PBEsol gives Zn₂RhTi₃ in P4mm, #99 an in-plane ρ0 × λ (⊥ c) of 12.35 10⁻¹⁶ Ω m², an out-of-plane (c-axis) ρλ product of 70.54 10⁻¹⁶ Ω m² and a polycrystalline Poisson's ratio ν (Hill average) of 0.327. RS-DDH+SOC predicts that ZnTe in I4/m, #87 has a calculated smallest direct gap of 2.012 eV. Experimentally, ZnTe (F-43m) has a band gap of 2.26 eV (298 K).